Computed values

r2SCAN gives Mg2PdSn [P4/mmm, #123] an absorptive part of the interband relative permittivity at 0.5 eV of 32, an absorptive part of the interband relative permittivity at 0.75 eV of 42, an absorptive part of the interband relative permittivity at 1 eV of 50, an absorptive part of the interband relative permittivity at 1.25 eV of 48, an absorptive part of the interband relative permittivity at 1.5 eV of 28 and an absorptive part of the interband relative permittivity at 2 eV of 8.5.
r2SCAN+rVV10 gives HSeF [P1] an absorptive part of the interband relative permittivity at 3 eV of 4.6 and an absorptive part of the interband relative permittivity at 5 eV of 4.5.
r2SCAN gives Sc4Rh2PtAu [R-3m, #166] an absorptive part of the interband relative permittivity at 3 eV of 6.2 and an absorptive part of the interband relative permittivity at 5 eV of 11.
r2SCAN gives CaLuNi2Al4 [Amm2, #38] an absorptive part of the interband relative permittivity at 0.5 eV of 69, an absorptive part of the interband relative permittivity at 0.75 eV of 37, an absorptive part of the interband relative permittivity at 1 eV of 24, an absorptive part of the interband relative permittivity at 1.25 eV of 19, an absorptive part of the interband relative permittivity at 1.5 eV of 19 and an absorptive part of the interband relative permittivity at 2 eV of 17.
r2SCAN predicts that CuAgAu4 [C2/m, #12] has an absorptive part of the interband relative permittivity at 3 eV of 7.0 and an absorptive part of the interband relative permittivity at 5 eV of 4.7.
r2SCAN gives EuPd2Al3 [P6/mmm] an absorptive part of the interband relative permittivity at 3 eV of 7.7 and an absorptive part of the interband relative permittivity at 5 eV of 6.2.
r2SCAN predicts that V5GaSi2 [I4/mcm, #140] has an absorptive part of the interband relative permittivity at 0.5 eV of 83, an absorptive part of the interband relative permittivity at 0.75 eV of 60, an absorptive part of the interband relative permittivity at 1 eV of 43, an absorptive part of the interband relative permittivity at 1.25 eV of 32, an absorptive part of the interband relative permittivity at 1.5 eV of 27 and an absorptive part of the interband relative permittivity at 2 eV of 21.
r2SCAN predicts that Ca3AgGa2 [P4/mmm, #123] has an absorptive part of the interband relative permittivity at 0.5 eV of 41, an absorptive part of the interband relative permittivity at 0.75 eV of 44, an absorptive part of the interband relative permittivity at 1 eV of 18, an absorptive part of the interband relative permittivity at 1.25 eV of 17, an absorptive part of the interband relative permittivity at 1.5 eV of 12 and an absorptive part of the interband relative permittivity at 2 eV of 7.9.